- a-SiO$_2$ slab with 4.1 surface OH per nm², reaction [C2H2N3]* + Ru(EtCp)2 → EtCp* + [C2H2N3]Ru(EtCp) (Ru(EtCp)2 = bis(ethylcyclopentadienyl)ruthenium) at a full inhibitor layer of 1,2,4-triazole (bound by triazole + OH* → C2H2N3* + H2O; 3.4 per nm²), less one molecule per cell,, 1.45 nm² supercell: r2SCAN+rVV10 (remark: not checked against measurements; one patch of a glass that a learned potential made; the by-product is still bonded; the slab has a lower form) energy of the byproduct-bound intermediate relative to the separated reactants 1.31 eV
- Pt(111) (clean surface), reaction MoCl5 → MoCl4* + Cl* at a full inhibitor layer of trimethoxy(propyl)silane (bound by Si(nPr)(OMe)3 → SiC6H15O3* + ½ H2; 1.8 per nm²), 1.67 nm² supercell: optB88-vdW//r2SCAN+rVV10 (remark: not checked against measurements; its electronic state is in doubt; the inhibitors move aside, over an unknown barrier) energy of the adsorbed products relative to the separated reactants -1.64 eV
- elementary step N$_2$H$_4$* + O* ⟶ NH$_2$NH* + OH* on O-precovered Ru(0001) at 11.8 O per nm², surface cell area 1.02 nm²: r2SCAN+rVV10//rev-vdW-DF2 (remark: not checked against measurements) reaction energy with each species adsorbed separately -0.40 eV
- surface step C$_2$H$_5$* + O* → C$_2$H$_4$* + OH* on the (321) face of molybdenum: rev-vdW-DF2 (remark: not checked against measurements) reaction energy with each species adsorbed separately 0.36 eV
- amorphous Si$_3$N$_4$ with surface densities of 4.3 NH$_2$ and 4.3 NH per nm², reaction N-H* + HfCl4 → N-HfCl3* + HCl at a full inhibitor layer of butyltrihydroxysilane (bound by Si(nBu)(OH)3 + NH2* → SiC4H11O3* + NH3; 3.4 per nm²), less one molecule per cell,, 1.16 nm² supercell: ωB97M-V//r2SCAN+rVV10 (remark: not checked against measurements; its edge-sharing tetrahedra may be unusually reactive; one patch of a glass that a learned potential made; the reference layer relaxed to a lower form; the slab has a lower form) energy of the adsorbed products relative to the separated reactants -0.14 eV
- cleavage of fluorine from surface-bound SiF$_3$CH$_3$, with SiF$_2$CH$_3$ and F both staying adsorbed, on Mo$_3$Si(110) terminated by silicon: r2SCAN+rVV10//rev-vdW-DF2 (remark: not checked against measurements) reaction energy with each species adsorbed separately 0.10 eV
- decomposition of adsorbed Al(CH$_3$CH(CH$_2$)CH$_3$)3F to adsorbed Al(CH$_3$CH(CH$_2$)CH$_3$)2F and adsorbed CH$_3$CH(CH$_2$)CH$_3$ on RhAl(110) terminated by both Al and Rh: RPBE//rev-vdW-DF2 (remark: this method puts whole depositions too far uphill) reaction energy with each species adsorbed separately -0.68 eV
- bare W(110), reaction [C11H19O2]* + HfCl4 → Cl* + [C11H19O2]HfCl3* at a full inhibitor layer of 2,2,6,6-tetramethyl-3,5-heptanedione (enol) (bound by Hthd → C11H19O2* + ½ H2; 1.3 per nm²), 1.48 nm² cell: rev-vdW-DF2//r2SCAN+rVV10 (remark: not checked against measurements) energy of the adsorbed products relative to the separated reactants 0.39 eV
- ligand-dissociation step Ni(cyclo[CCHCHCHCH])(NO)* ⟶ Ni(NO)* + cyclo[CCHCHCHCH]* at the Ni(111) surface: rev-vdW-DF2 (remark: this method puts whole depositions too far uphill; a ligand is bound by another atom than usual) reaction energy with each species adsorbed separately 1.14 eV
- Ti(CH$_3$CH(CH$_3$)O)* → Ti* + CH$_3$CH(CH$_3$)O* on TiN(100) (mixed N/Ti termination): rev-vdW-DF2 (remark: this method puts whole depositions too far uphill) reaction energy with each species adsorbed separately 1.17 eV
- non-crystalline CaMgSi$_2$O$_6$, reaction Mg-O + H2O → Mg-OH + H-O of one molecule with one Mg-O bond, at one 1.91 Å bond picked as typical, with the attacked Mg bonded to 4 O, and the leaving O to 1 Si, 1 Mg and 1 Ca at angles of 98° and 142° to the bond: PBE0-D3(BJ) on r2SCAN+rVV10 geometries (remark: the same calculation in r2SCAN+rVV10 missed its lab check on reaction energies; a learned potential made the glass; other bonds change too; the search is unsure in glasses with a metal; the attacked bond doesn't fully break) product-state energy with the free molecule plus empty glass as the zero of energy (negative = more stable) 0.71 eV
- otherwise H-covered Si(001) with a (2×1) reconstruction, reaction CH3* + H* → CH4(g) (recombinative desorption) at the two atoms of one dimer (Si-CH3 and Ge-H), 2.36 nm² surface cell: rev-vdW-DF2//r2SCAN+rVV10 (remark: not checked against measurements; other bonds change too; the surface rearranged as it relaxed) reaction energy ΔE$_r$ to the isolated products 1.34 eV, surface reaction energy excluding product desorption 1.18 eV, desorption energy of the gaseous product 0.17 eV